First-principles data

Crystal  Space group  Case  Method  Work function φ [eV]
CCOC (Ca2CuO2Cl2)  I4/mmm  (100) surface, 5.7 Å film  AM05  4.40
MoWNb2  Cmmm  (010) surface, 6.8 Å film  r2SCAN  4.74